Computed values

When the zinc–vacancy complex (Zn(Ga)–V(N)) in GaN (charge +1, spin 1/2, about Cs symmetry, nucleus: Ga with 4 N at 1.93 to 1.98 Å, 3.08 Å from the atom with the most spin, mean of 2 alike) is calculated with DD-PBE0 on HSE06 geometries (remark: this charge is never the stable one), the ⁶⁹Ga quadrupole coupling constant is 11.1 MHz and the local spin population from Voronoi analysis is 0.005 electrons.

We ran DD-PBE0 on HSE06 geometries on the lithium–nitrogen complex (Li(Ga)–N(O)) in monoclinic Ga2O3 (charge 0, spin 1/2, on the O site with 3 Ga at a mean 1.91 Å and the Ga site with 6 O at a mean 2.00 Å, about C1 symmetry, nucleus: Ga with 4 O at 1.80 to 1.96 Å, 2.78 Å from the atom with the most spin) and found that its ⁶⁹Ga quadrupole coupling constant is 45.7 MHz and its local spin population from Voronoi analysis is 0.000 electrons.